DFT results

B6ScV2 [P6/mmm, no. 191]; MVS; density of states within about 0.2 eV of the Fermi level: 0.301 states/eV per atom
monoclinic wolframite-type CuWO4 [P2/c], (010) surface, 5.5 Å film; PBEsol+SOC (remark: not the ground state); density of states within about 0.2 eV of the Fermi level: 0.295 states/eV per atom; largest spin moment on one atom: 0.540 μB; largest orbital moment on one atom, in size: 0.064 μB
PtAg2 [P-3m1]; DFT (LDA); density of states within about 0.2 eV of the Fermi level: 0.366 states/eV per atom; mean Fermi velocity: 8.751 10⁵ m/s
AuPt4(100) [I4/m, no. 87], 9.4-Å-thick slab; r2SCAN+SOC; density of states within about 0.2 eV of the Fermi level: 1.367 states/eV per atom